{"formula": "Pb12Ti11TcO35F", "sg": "P4mm", "xc": "r2SCAN", "G [GPa]": 44, "Young's modulus E [GPa]": 111}
{"formula": "Ca7Ta16PoO48", "sg": "Cm", "xc": "r2SCANh", "calculated band gap Eg [eV]": 1.51}
{"formula": "PdIn3", "sg": "Cmcm", "case": "interstitial H", "xc": "revTPSS", "total magnetic moment of the cell with one extra H atom relative to the pristine cell [μ_B]": 0.00}
{"formula": "ZrTa2S7", "sg": "P2_1/m", "xc": "r2SCAN+rVV10", "G [GPa]": 25, "Young's modulus E [GPa]": 63}
{"formula": "CuSbS3", "sg": "R-3", "xc": "r2SCAN+rVV10", "E_form of the lowest-energy stoichiometric antisite pair [eV]": 1.72}
{"formula": "TaAsO4", "sg": "Pna21", "xc": "DD-RSH-CAM with spin-orbit coupling", "calculated bandgap difference (lowest direct − fundamental, DD-RSH-CAM) [eV]": 0.06}
{"formula": "Bi24Cu7FeO48", "sg": "C2", "xc": "r2SCAN+U", "maximum local magnetic moment [μ_B]": 3.03, "magnetization [T]": 0.05}
{"formula": "Ba2Pd3(011)", "sg": "Cmce", "xc": "r2SCAN", "work function Φ [eV]": 2.20}
{"formula": "Cs2LiAlAs2", "sg": "Cmce", "xc": "r2SCAN+rVV10", "density [g cm⁻³]": 4.42, "E_compound − E_competing phases [meV/atom]": 13, "cohesive energy per atom [eV per atom]": 2.96}
{"formula": "IrO2H", "sg": "R-3m", "xc": "r2SCAN", "net magnetization [μB/atom]": 0.00}
{"formula": "Mg4CdTe5", "sg": "I-4", "xc": "HSE06+D3", "calculated band gap Eg [eV]": 3.14}
{"formula": "Bi3SbO8(110)", "sg": "P-1", "xc": "r2SCAN", "E_vac − E_VBM [eV]": 5.12}